N_O defect in a-In-Ga-Zn-O with a cation ratio of In:Ga:Zn = 4:2:3, original site bonds O–Ga 1.83 Å, O–Zn 2.03 Å, O–In 2.18 Å, E_F = E_CBM, chemical potentials from ½N₂ and ½O₂ | HSE (remark: a learned potential made the glass; not checked against measurements, and a related check on crystals missed; a single hole may be bound too weakly; one site in one model) | formation energy of the defect in the 0 charge state: 4.40 eV